Calculated properties

Crystal	Space group	Case	Theory	Remark	Result
Zr3InN	Cmcm	O substituting for N, 1 in 6	r2SCAN	-	lattice constant a 3.389 Å; lattice constant b 11.86 Å; lattice constant c 9.210 Å; mean distance from the doped site to its 6 nearest neighbours 2.306 Å; change in volume per atom -0.209 %
S$_{3}$Se$_{2}$Sn$_{4}$Te$_{3}$	P3m1, No. 156	neutral Sn-site vacancy (V$_\text{Sn}$) (site 2 of 4), supercell size: 36 atoms	r²SCAN+D3(BJ)	-	density of states within about 0.4 eV of the Fermi level 0.164 states/eV per atom
ZrTaSn2Se8	P2/m	neutral Zr interstitial, 36-atom cell	optB88-vdW	-	density of states within about 0.4 eV of the Fermi level 0.327 states/eV per atom
CuSiY	Pmmm, No. 47	neutral Y-site vacancy (V$_\text{Y}$) (next to 4 Cu and 8 Si), supercell size: 24 atoms	PBEsol	-	density of states within about 0.4 eV of the Fermi level 0.535 states/eV per atom
AgMnO$_{4}$	P2$_{1}$/c, No. 14	-	r2SCAN	-	theoretical smallest direct gap 0.752 eV
IrRh$_{2}$Zn$_{3}$Zr$_{3}$	P$\bar{6}$2m, No. 189	-	r²SCAN+SOC	doubtful: it includes the strain energy of another functional's geometry	formation energy -0.66 eV/atom
MoNbTe$_{8}$V$_{2}$	Pmm2, No. 25	-	HSE06	doubtful: the cells may be in different spin or electronic states, so their differences needn't come from the stated change	magnetic moment 0.27 μB/atom
Al$_{3}$Co$_{3}$Ti$_{2}$W	Amm2, No. 38	-	PET-OMat-S (machine-learned potential)	-	highest zone-centre vibration of the computed cell 417.7 cm⁻¹
Ag$_{3}$Cd	Pm$\bar{3}$m, No. 221	-	r2SCAN	-	density of states within about 0.4 eV of the Fermi level 0.252 states/eV per atom
Cu$_{3}$ScY$_{2}$(101) surface	P4/mmm, No. 123	slab thickness = 12.7 Å	HSE06	-	work function 3.28 eV
CdHgS$_{2}$(11$\bar{2}$0) surface	P3m1, No. 156	slab thickness = 8.3 Å	HSE12s	-	theoretical smallest direct gap 2.303 eV
CoHf$_{6}$Pd$_{2}$(010) surface	Amm2, No. 38	slab thickness = 20.6 Å	BEEF-vdW	-	work function 4.34 eV